r²SCAN+rVV10 predicts that neutral Zn on the Pd site in SrPdNiZn (R3m, no. 160) (32-atom host supercell) has a density of states within about 0.4 eV of the Fermi level of 0.480 states/eV per atom.
SOGGA predicts that a neutral Ta-on-Nb antisite (site 1 of 2) in Ta2Nb2TiC5 (R3m) (40-atom cell) has a density of states within about 0.4 eV of the Fermi level of 0.327 states/eV per atom.
r2SCAN predicts that Si substituting for As (4-fold site) in Ca2AgCu4As3 (C222) (1 in 9) has a density of states within about 0.4 eV of the Fermi level of 0.291 states/eV per atom.
LDA predicts that In substituting for Sc (8-fold site) in Sc5Si3 (P63/mcm) (1 in 30) has a density of states within about 0.4 eV of the Fermi level of 0.713 states/eV per atom.